Simulation summary

Crystal & Symmetry & System & Method & Remark & Result & measured \\
\hline
MgZn4O5 & P3m1 & +1% uniaxial strain along [1-100] & PBEsol & - & electron effective mass m* 0.19 m_0 & - \\
infinite-layer SrCuO$_2$ & - & - & LDA & - & mean Fermi speed 6.820 10⁵ m/s & - \\
SO$_2$ & #96 & - & PBEsol & - & density 1.781 g/cm^3; mean NN distance 1.454 Å & SO2 (phase not stated): density 1.928 g/cm³ (82 K) \\
Y$_2$Sc$_2$InN$_5$ & #139 & - & PBE & - & formation energy -1.33 eV/atom & - \\
Hf$_8$Al$_2$C$_3$N$_3$ & #156 & - & PBE & - & volume 14.2 Å³/atom & - \\
FePtCo$_6$ & #123 & [001], [100] shear strain component = +5.4% & PBEsol & - & magnetic moment per atom 1.60 μB per atom & - \\
CoPt$_2$NiSi$_4$ & #6 & P = 6 GPa & r2SCAN & - & volume 13.0 Å³/atom & - \\
ZrWO$_5$ & #107 & P = 3 GPa & PBEsol & - & calculated band gap E$_g$ 1.43 eV & - \\
NbRu$_2$Al & #225 & - & PBE & - & DOS near E$_F$ (about ±0.2 eV) 0.072 states/eV per atom & - \\
RhTi$_5$Al$_6$ & #123 & - & PBEsol & - & volume 15.4 Å³/atom & - \\
wurtzite InN & - & - & HSE06 & - & calculated E$_g$^dir 0.661 eV & band gap 0.7 eV (wurtzite, 298 K, approximate) \\
MgZnW2O8 & P2 & +2% biaxial strain in the (001) plane, other dimensions held & PBE & - & electron effective mass m* 1.59 m_0 & - \\
Y$_2$GeSiO$_7$ & #8 & - & PBEsol & doubtful: it includes the strain energy of another functional's geometry & formation energy -2.96 eV/atom & - \\
SnSSe & - & sheet, +2.4% biaxial strain in its plane & SCAN & - & calculated E$_g$^dir 1.687 eV & - \\
C14 Be$_2$V & #194 & - & PBEsol & - & volume 9.5 Å³/atom & - \\
BaPd$_3$NiC & #62 & - & PBE & - & largest on-site spin moment 0.000 μB & - \\
WReSe$_4$ & #11 & - & PBE+D3(BJ) & - & volume 20.2 Å³/atom & - \\
CsBiZr$_2$O$_6$ & #123 & - & PBEsol & - & formation energy -2.59 eV/atom & - \\
KNa2SbBr6 & P4/m & - & PBE+D3(BJ) & - & volume 36.0 Å³/atom & - \\
baddeleyite-type NbNO & #14 & biaxially strained by -1.5% in the (001) plane & PBE & - & electron effective mass m* 0.83 m_0 & - \\
MgCdZnTe$_3$ & #156 & (0001) biaxial strain, ε$_∥$ = +1%, ε$_⊥$ = 0 & PBE & - & lowest optical-branch frequency at the BZ center (negative for an imaginary mode) 29.81 cm-1 & - \\
CdI2-type MgBr$_2$ & #164 & (0001) biaxial strain, ε$_∥$ = +1%, ε$_⊥$ = 0 & LDA & doubtful & lowest optical-branch frequency at the BZ center (negative for an imaginary mode) 100.0 cm-1 & - \\
W$_2$Mo$_2$Se$_3$Te$_5$ & #156 & - & HSE06 & - & calculated band gap E$_g$ 0.98 eV & - \\
Pb$_2$ZrTiO$_6$ & #25 & -0.75% [100] uniaxial strain & SevenNet-0 (machine-learned potential) & - & strain energy 0.279 meV atom⁻¹; σ$_{uniaxial}$ (tensile > 0) -0.817 GPa & - \\